Computed values

Crystal & System & Theory & Remark & Result \\
\hline
bare RuAl(110) & surface Ru atom (bonded to 6 Al and 4 Ru, and to N of the adsorbate; 0.1 Å above the adsorbate-free surface's top heavy atom; one of 2 alike) beside intact adsorbed N2H4, coverage 1.00 per nm² & PBEsol ΔSCF on r2SCAN+rVV10 geometries & its lab check passed, but had no case like this; its calibration, in a metal, may not carry over & Ru 3d5/2 core-electron binding energy (CEBE) from E$_F$ on a scale anchored to one measured line 278.89 eV \\
Ru(0001)-(2×2) with 0.25 ML of O in hcp sites & surface Ru atom (bonded to H and 9 Ru; 1.2 Å below the adsorbate-free surface's top heavy atom; one of 3 alike) beside intact adsorbed AlEt3, coverage 0.99 × 10¹⁴ cm⁻² & r2SCAN ΔSCF on r2SCAN+rVV10 geometries & its lab check passed, but had no case like this & Ru 3d5/2 core-electron binding energy (CEBE) from E$_F$ on a scale anchored to one measured line 279.58 eV; Ru 3d5/2 BE shift from the substrate signal -0.42 eV; initial-state contribution to the Ru 3d5/2 core-level shift relative to the substrate peak -0.39 eV; final-state (screening) contribution to the Ru 3d5/2 binding energy shift from the substrate line -0.03 eV \\
bare (0001) surface of α-Al$_2$O$_3$ & Ru atom (bonded to 10 C, and to Al of the surface) of intact adsorbed RuCp2, coverage 0.73 × 10¹⁴ cm⁻² & HSE06 ΔSCF on r2SCAN+rVV10 geometries & its lab check passed, but had no case like this; its calibration, in a metal, may not carry over; less sure for a transition metal in a compound & Ru 3d5/2 core-level binding energy (CLBE, from the surface's pre-adsorption vacuum level, aligned to one measured peak) 286.28 eV \\